Calculated properties

Q: What does HSE06+D3 give for orthorhombic CdTe (space group Pbam, orthorhombic)?
A: The calculated band gap is 1.7 eV.
In the lab, CdTe (cubic, F-43m) shows a band gap of 1.45 eV.

Task: estimate the DFT-r2SCAN result for wurtzite BeO.
Answer: calculated band gap 8.6 eV
In the lab, it shows a band gap of 10.63 eV (wurtzite, 77 K, direct).